formula, symmetry, case, method, remark, result
triclinic AlSeH, P1, -, HSE06+D3(BJ), -, average volume per atom 20.5 A^3/atom
L21 Co2FeSi, -, +2.25% (001) biaxial strain, PBEsol, without LO-TO splitting, top zone-centre optical mode 325 1/cm
CsKH2, R3m, -, SevenNet-0 (machine-learned potential), -, lowest q = 0 optical phonon frequency ν_opt (minus sign if imaginary) 52.91 1/cm
CuSnBi, P63mc, at 4 GPa, r²SCAN, without LO-TO splitting, top zone-centre optical mode 185 1/cm
rhombohedral InAl4AsSb4, R3m, keeping the GaAl4AsSb4 lattice, r²SCAN, -, lowest q = 0 optical phonon frequency ν_opt (minus sign if imaginary) 34.68 1/cm
trigonal CoAuIn3, P3m1, P = 6 GPa, LDA (VWN), -, calculated electronic band gap 0.00 eV
hexagonal InCu3, P-6m2, -, PBEsol, -, ρλ along the c-axis 8.821 10⁻¹⁶ Ω m²
cubic CaYAgGa, F-43m, -, r²SCAN, -, resistivity ρ at 300 K 32.0 uOhm cm
orthorhombic HfIrCuAl, Imm2, -, PBEsol, -, mean density of states in a window of roughly ±0.4 eV centred on EF 0.556 states/eV per atom
monoclinic CsCl2, C2/m, -, BEEF-vdW, -, formation energy -1.51 eV/atom
CaCo2O6, P-31m, on the lattice of CaIr2O6, r²SCAN, -, magnetic moment 0.44 μ_B/atom
rhombohedral PbZnSe2, R3m, -, LDA, -, lowest q = 0 optical phonon frequency ν_opt (minus sign if imaginary) 37.01 1/cm